Calculated properties

crystal & symmetry & case & functional & remark & result \\
\hline
TaN(001)/a-SiO$_{2}$/TaN(001) stack with 4.0 extra O atoms per nm² & - & O atom (bonded to 1 Si at 1.64 Å and 1 Ta at 1.91 Å with an angle of 134°; 2.5 Å from the defect's centre; 2.0 Å into the amorphous SiO2 from the electrode's outer plane) at an O vacancy (3.9 Å into the amorphous SiO2 from the electrode's outer plane) in a stack & LAK ΔSCF on r2SCAN geometries & atoms' shifts narrowly missed their lab check; one small model of the interface & O 1s CLS vs. the same atom with the defect absent 0.13 eV \\
3C-carborundum & No. 216 & B$_{C}$-Al$_{Si}$ pair, in its lowest form at each charge & DFT-r2SCAN & the pair may not be bound; not checked against measurements & Ω$_{rel}$ for q = -2 with E$_{F}$ at the valence-band maximum 9.1 Å3; relaxation volume in charge state -2 with the Fermi level at the conduction band minimum 10.0 Å3; rate of change of the formation energy with equibiaxial tensile strain in (001), charge -2, Fermi level at the top of the valence band -175 meV/%; minimum ∂E$_{form}$/∂ε over orientations, uniaxial tension along [110] with lateral relaxation, charge state -2, Fermi level at E$_{v}$ -96 meV/%; strain coefficient of the formation energy (tension positive) for uniaxial loading along [110] with free lateral relaxation, most positive over orientations, charge -2, Fermi level at E$_{V}$ -90 meV/% \\
monoclinic hafnium(IV) oxide & - & Li$_{i}$-Ca$_{Hf}$ pair, charge 0, spin 1/2, about C1 symmetry, nucleus: Hf with 7 O at 2.04 to 2.24 Å, 3.43 Å from the atom with the most spin & DD-PBE0 on HSE06 geometries & this charge is never the stable one & spin-up minus spin-down electron count in the atom's Voronoi cell -0.003 electrons \\
amorphous GaZnO_x (Ga/Zn = 5/1) & - & O atom (neighbours Ga at 1.83 Å (which has 4 O), Ga at 1.84 Å (4 O), Zn at 2.00 Å (4 O)), defect-free, quenched sample 5, 1 eV broadening, energy scale calibrated to ZnO's measured peak & r2SCAN with a full core hole & such values missed their lab check; a learned potential made the glass & rising-edge energy at 0.25 Mb in the O K-edge absorption spectrum 532.83 eV; centre of gravity of the oxygen K-edge X-ray absorption spectrum over 528–548 eV 538.41 eV; oxygen K-edge absorption peak energy (1st of 2 peaks) 534.9 eV; E$_{peak}$ (O K-edge XAS, 2nd of 2 peaks) 538.7 eV \\
bixbyite diindium trioxide & - & Co$_{In}$, S6-symmetric In site, charge +1, 1 unpaired electron, no free-carrier scattering & r2SCAN + T-matrix and Boltzmann transport & this method missed its lab check on dopants that give free carriers; the defect's scattering is probably a little low; leaves out scattering by the defect's spin or reorientation; the change in the bonds probably reaches beyond the atoms calculated & number density of defects degrading the 300 K lattice thermal conductivity by 10% 1.7e+20 cm^-3 \\
m-zirconium(IV) oxide & - & V$_{O}$-Cl$_{O}$ pair, charge 0, spin 1/2, on the O site with 3 Zr at a mean 2.09 Å and the O site with 3 Zr at a mean 2.09 Å, about C1 symmetry, nucleus: Zr with 6 O at 2.03 to 2.32 Å and 1 Cl at 2.47 Å, 4.59 Å from the atom with the most spin & r2SCAN on HSE06 geometries & hardly checked against measurements for such a metal; the orbital term is left out, and may be large; the isotropic part lacks core polarization; in a test radical the isotropic part was over 25% off the all-electron value & ⁹¹Zr dipolar hyperfine term T (A∥ = a$_{iso}$ + 2T) -0.73 MHz \\
the first intermediate in the aqueous cleavage of the Si-O bond of SiF-O at a corner of the cube Si8O12, whose other corners bear H (a cluster model of SiO2) by HF2⁻ & - & 3 further explicit waters, etchant at 1 mol/L, associative path; at this point: adduct & B3LYP-D4/C-PCM & - & interatomic distance r(Si-O) for the bond to the departing group 1.753 Å \\
wurtzite gallium mononitride & - & Mg$_{Ga}$-Cd$_{Ga}$ pair, charge -1, spin 1/2, about Cs symmetry, nucleus: Ga with 4 N at 1.93 to 1.96 Å, 5.12 Å from the atom with the most spin, mean of 2 alike & PBEsol on HSE06 geometries & the isotropic part lacks core polarization & A$_{iso}$(⁶⁹Ga) -11.1 MHz; anisotropic part (A∥ − a$_{iso}$)/2 of the ⁶⁹Ga hyperfine interaction 2.17 MHz \\
the reaction N2O* → NO* + N* on Ru(0001) precovered with 9.8 O per nm² & - & 1.02 nm² cell & RPBE//rev-vdW-DF2 & the barrier may be too high, as the path starts above the reactants' lowest state & activation barrier relative to the adsorbed reactant 1.14 eV; reverse barrier referenced to the products adsorbed separately 1.79 eV; TS energy vs. gas-phase reactant 1.07 eV; transition-state energy relative to that on the clean surface, both referenced to the gas phase 1.22 eV \\
amorphous 2:1:3 indium-gallium-zinc oxide & - & hydroxyl's O at interstitial H (charge +1) & DFT-r2SCAN & such values missed their lab check; a learned potential made the glass; some sites include a lasting rearrangement of the glass & mean absolute value of C_Q(O-17) over the 5 sites bonded to 1 In, 1 Ga plus 1 Zn 5.47 MHz; site-averaged magnitude of C_Q for ¹⁷O coordinated to 1 In and 2 Zn (5 sites) 4.73 MHz; ¹⁷O NQCC magnitude abs(C_Q), averaged over the 5 sites where it is bonded to 3 Zn 4.70 MHz \\
amorphous 5:1:6 indium-gallium-zinc oxide & - & In atom (with a share of the trapped electrons; neighbours O at 2.10, 2.42, 2.48, 2.49 and 2.56 Å; nearest metal Zn at 2.52 Å; 2.66 Å from the defect) at interstitial H (charge -1; as a hydroxyl; nearest metals Zn at 2.3 Å, Zn at 2.6 Å, In at 2.7 Å, In at 2.9 Å and In at 2.9 Å) & HSE06 on r2SCAN geometries & such values missed their lab check, which had only other elements; a learned potential made the glass; it may ionize in a larger cell; metals trap two of the electrons, and in HSE06 such forms are almost never as stable as charge +1; includes a lasting rearrangement of the glass & ¹¹⁵In NQCC (C_Q) -555 MHz; asymmetry parameter of the nuclear quadrupole interaction 0.21 \\
scission of surface-bound OCHCC(O)O into surface-bound CC(O)O and HCO on Ir(100) & - & - & r2SCAN+rVV10//rev-vdW-DF2 & the same calculation in rev-vdW-DF2 missed its lab check & activation barrier relative to the adsorbed reactant 1.23 eV \\
the aqueous cleavage of the Si-C bond of Si(OH)2F-CH3 (a cluster model of a low-k organosilicate) by F⁻ with NH4⁺ & - & 3 further explicit waters, etchant at 1 mol/L, its parts already together, associative path & r2SCAN-D4/SMD//B3LYP-D4 & this method missed its lab check & Gibbs free energy barrier at 25 °C (largest rise from the reactants or any preceding minimum) 153.4 kJ/mol; base-10 logarithm of the per-bond Eyring rate in s⁻¹ at 25 °C and a pre-associated etchant concentration of 1 mol L⁻¹ -14.1 \\
β-gallium sesquioxide & No. 12 & Zn$_{Ga}$-Mg$_{Ga}$ pair, charge 0, spin 1, on the Ga site with 4 O at a mean 1.84 Å and the Ga site with 6 O at a mean 2.00 Å, about C1 symmetry, nucleus: Ga with 4 O at 1.81 to 1.90 Å, 4.81 Å from the atom with the most spin & r2SCAN on HSE06 geometries & the ground state is unsure; the isotropic part lacks core polarization; in a test radical the isotropic part was over 25% off the all-electron value & A$_{iso}$(⁶⁹Ga) -34.0 MHz; anisotropic part (A∥ − a$_{iso}$)/2 of the ⁶⁹Ga hyperfine interaction -0.59 MHz \\
amorphous In-Zn oxide (In:Zn = 1:2) & - & Zn atom (bonded to 4 O; 3.77 Å from the defect) at an O vacancy (charge +2; the missing O was bonded to 3 Zn; nearest metals Zn at 2.1 Å, Zn at 2.2 Å, Zn at 2.8 Å, Zn at 2.8 Å and Zn at 3.2 Å) & DFT-r2SCAN & such values missed their lab check; a learned potential made the glass; the sign means little, as η is near 1 & ⁶⁷Zn C_Q 13.8 MHz; asymmetry parameter of the nuclear quadrupole interaction 0.97 \\
intermediate in the gas-phase formation of TiHCl$_{3}$ and Al(CH$_{3}$)$_{3}$ from Ti(CH$_{3}$)Cl$_{3}$ and AlH(CH$_{3}$)$_{2}$ via ligand exchange & - & singlet, with both the old and the new bonds & ωB97X-D3(BJ) & - & r_Al–C (bond formed during the reaction) 2.18 Å; MBO(Al–C) for the bond formed during the reaction 0.45 \\
(01-12) surface of InF$_{3}$ & - & ligand transfer F* + BBr3 → Br* + BFBr2, which hands Br to a top In atom (originally bonded to 6 F), 1.17 nm² cell & r2SCAN+rVV10 & this method missed its lab check on barriers; a more strongly bound state lies off this path; includes a rearrangement after desorption; no saddle was found & overall barrier height with desorption, max(E$_{j}$ − E$_{i}$) for state j after state i 0.43 eV \\
scission of surface-bound CH$_{3}$N(CH)CH$_{2}$ into surface-bound CH$_{3}$NCH$_{2}$ and CH on Pt(111) & - & - & optB88-vdW//rev-vdW-DF2 & not checked against measurements & energy change of the surface reaction, each species adsorbed on its own -0.06 eV \\
Sb on Ta's site in amorphous Ir45Ta55 & - & mean over sites & DFT-r2SCAN & not checked against measurements; a learned potential made the glass; only 2 sites gave a value & E$_{f}$ of the substitutional defect relative to bulk Sb and bulk Ta 1.07 eV \\
gas-phase reaction Ni(C5Me5)2 → Ni(C5Me5) + C5Me5 & - & - & a collision-limit estimate on r2SCAN-D4//PBE0-D3(BJ) & not checked against measurements; a ground state's spin is unsure & log10 of the upper limit to the high-pressure-limit rate constant (s⁻¹) at 200 °C -19.8; log10 of the upper limit to the high-pressure-limit rate constant (s⁻¹) at 300 °C -12.7; log10 of the upper limit to the high-pressure-limit rate constant (s⁻¹) at 400 °C -7.7 \\
amorphous In-Ga-Zn oxide (In:Ga:Zn = 3:2:1) & - & Zn atom (bonded to 4 O; to 5 O without the defect; 2.50 Å from the defect) at an O vacancy with one H 2.3 Å away (charge -1; as H on metal; the missing O was bonded to 2 In and 2 Ga; the metals nearest to the vacant site are In at 1.8 Å, Ga at 2.2 Å, In at 2.4 Å, Ga at 2.4 Å and In at 2.8 Å) & LAK on r2SCAN geometries & such values missed their lab check; a learned potential made the glass; metals trap two of the electrons, and in HSE06 such forms are almost never as stable as charge +1 & ⁶⁷Zn C_Q 19.4 MHz \\
a-InGaZnO$_{4}$ functionalized with OH at 6.9 groups/nm² & - & surface Ga atom (bonded to 4 O, and to F of the adsorbate; 1.1 Å below the adsorbate-free surface's top heavy atom) beside the adsorbed product of the step O-H* + O-MoF5* → (O)2MoF4* + HF (earlier: MoF6 binds at O-H and loses F as HF), coverage 0.86 per nm² & HSE06 ΔSCF on r2SCAN+rVV10 geometries & its lab check passed, but had no case like this; one small patch, and a learned potential made the glass; the surface is metastable, as it has a lower form; its calibration, in a metal, may not carry over; the product may have lower forms & binding energy E$_{b}$ of the gallium 2p3/2 level with respect to the vacuum level of the surface without adsorbates (calibrated to one measured line) 1122.74 eV \\
outward diffusion of N at the Al/Rh-terminated RhAl(110) surface & - & 1.3 N atoms/nm², from its most stable site up to 2.15 Å deep to that on the surface & rev-vdW-DF2 + harmonic transition-state theory & not checked against measurements & rate constant at 200 °C expressed as log₁₀(k/s⁻¹) 10.0; rate constant at 300 °C expressed as log₁₀(k/s⁻¹) 10.5; rate constant at 400 °C expressed as log₁₀(k/s⁻¹) 10.9 \\
gaseous AlCl(AsH3) & - & name: (arsine)chloroaluminium & G0W0@ωB97X-D3(BJ)//ωB97X-D3(BJ) & not checked against measurements & ionisation energy of occupied level 2, counted from the highest, degenerate levels grouped 10.6 eV; ionisation energy of occupied level 3, counted from the highest, degenerate levels grouped 11.6 eV; ionisation energy of occupied level 4, counted from the highest, degenerate levels grouped 11.7 eV; ionisation energy of occupied level 5, counted from the highest, degenerate levels grouped 13.5 eV; ionisation energy of occupied level 6, counted from the highest, degenerate levels grouped 13.8 eV; ionisation energy of occupied level 7, counted from the highest, degenerate levels grouped 21.0 eV \\